Simulation summary

PBEsol run on Pt7In3 (space group C2/m) finished: formation enthalpy = -0.38 eV per atom
PBEsol run on HoAl2 (space group Fd-3m, cubic), +3.6% [001] uniaxial strain (remark: not the ground state) finished: volumetric mass density = 6.062 g cm⁻³, average distance from each atom to its closest neighbor = 2.891 Å, distance from aluminum to the closest atom in its first coordination shell = 2.730 Å, distance from Al to its farthest first-shell neighbor = 2.788 Å, ⟨ε⊥⟩ = -0.569 % [experiment: unstrained HoAl2 (Fd-3m): density 6.095 g/cm³ (X-ray density)]
PBEsol run on Mn3Pt (space group Pm-3m, cubic) (remark: not the ground state) finished: magnetic moment per atom = 0.39 μB/atom
WC run on Hf2MnCo3 (space group R-3m, rhombohedral) finished: magnetic moment per atom = 0.41 μB/atom
PET-OMat-S (machine-learned potential) run on Fe2CrCSn (space group P4/mmm, tetragonal) finished: formation enthalpy = 0.02 eV per atom
SOGGA run on V3Co4Si (space group Pmmm, orthorhombic) finished: DOS near EF (about ±0.2 eV) = 0.916 states/eV per atom, spin polarisation in the vicinity of the Fermi level = 60.20 %, largest on-site spin moment = 1.314 Bohr magnetons
HSE06+D3 run on Hf4SnS5Se5 (space group P3m1) finished: volume = 24.3 Å3/atom
PBEsol run on IrSnTe (space group P21/c, monoclinic) finished: volume = 22.3 Å3/atom
PBEsol+SOC run on Mn2Ga3 (space group P-3m1), -2.4% biaxial strain in the (0001) plane finished: DOS near EF (about ±0.2 eV) = 0.624 states/eV per atom, largest on-site spin moment = 1.613 Bohr magnetons, magnitude of the largest atomic orbital magnetic moment = 0.021 Bohr magnetons
TM run on CuInSi2O6 (space group R3, rhombohedral) finished: electron effective mass = 0.35 m_e
r²SCAN+D3(BJ) run on C12H4N2Te2 (space group P-1, triclinic) finished: formation enthalpy = 0.33 eV per atom
SOGGA run on Ba4SrCaN2Bi2 (space group Cmmm, orthorhombic) finished: formation enthalpy = -0.85 eV per atom
PBEsol run on Ni2CoSn (space group F-43m, cubic) finished: formation enthalpy = -0.05 eV per atom
PBEsol run on ordered Ga0.625Al0.375P (space group Amm2, orthorhombic) finished: volume = 20.2 Å3/atom
MACE-MPA-0 (machine-learned potential) run on Cd3SiO (space group Imma, orthorhombic) (remark: without LO-TO splitting) finished: ω_max(Γ) = 292 cm-1
HSE06 run on Cs2PuO2F4 (space group C2/m) finished: largest on-site spin moment = 2.258 Bohr magnetons
HSE06 run on MgLi2SnS4 (space group I-42m) finished: calculated lowest direct bandgap = 3.431 eV
HSE06 run on Fr2KI3 (space group P-3m1, trigonal), P3m1 ordering, 33% unlike pairs finished: calculated E_gap = 4.50 eV
MACE-MPA-0 (machine-learned potential) run on Mg3Ru2In2 (space group R-3m, rhombohedral) finished: bulk elastic modulus = 79 GPa
r2SCAN run on Cu2NiSn (space group P4/mmm, tetragonal) finished: volumetric mass density = 9.403 g cm⁻³, average distance from each atom to its closest neighbor = 2.618 Å, lattice constant a = 3.702 Å, lattice parameter c = 3.924 Å, mean distance between the copper site and the 12 closest atoms = 2.671 Å
WC run on RuCuPtAl (space group F-43m) (remark: doubtful) finished: magnetic moment per atom = 0.00 μB/atom
r2SCAN run on Mn3Pb (space group P63/mmc, hexagonal), pressure: 2 GPa finished: c13 = 41.00 GPa, c33 = 139.3 GPa, c44 = 50.76 GPa, largest on-site spin moment = 3.973 Bohr magnetons, Poisson's ratio (Voigt–Reuss–Hill average) = 0.222, polycrystalline longitudinal elastic wave velocity vl = 3.705 km/s
CHGNet 0.3.0 (machine-learned potential) run on Y2CrAlO6 (space group P4/mmm) (remark: not the ground state; without LO-TO splitting) finished: ω_max(Γ) = 897 cm-1
r²SCAN+D3(BJ) run on C10Br8 (space group P21/c, monoclinic) finished: formation enthalpy = 0.11 eV per atom
r2SCAN run on MgSn2Se3 (space group C2/m, monoclinic), C2/m ordered phase finished: calculated E_gap = 0.63 eV
PET-OMAD-S (machine-learned potential) run on CaPtO3 (space group Cmcm, orthorhombic), shear strain of +2.25% between the [100] and [010] directions finished: strain energy Es = 1.436 meV per atom, τ_shear = 1.794 GPa
r2SCAN run on Al4As3Sb (space group P-4m2) finished: volume = 24.4 Å3/atom
MACE-MPA-0 (machine-learned potential) run on SnGe2SiSe8 (space group P-4) finished: volume = 29.7 Å3/atom
r2SCAN run on Ni7SnAl4 (space group P-3m1, trigonal) finished: lowest q = 0 optical phonon frequency ν_opt (minus sign if imaginary) = 76.85 cm-1
r2SCAN run on In4BAs4Sb (space group R3m, rhombohedral) finished: DOS near EF (about ±0.2 eV) = 0.066 states/eV per atom
PBEsol run on cubic perovskite TlCaF3 finished: median optical transition energy E_med = 7.691 eV
r2SCAN run on Mo2Pt3 (space group P3m1, trigonal), pressure: 12 GPa finished: lattice constant a = 2.752 Å, lattice parameter c = 22.57 Å, volumetric mass density = 17.43 g cm⁻³, average distance from each atom to its closest neighbor = 2.696 Å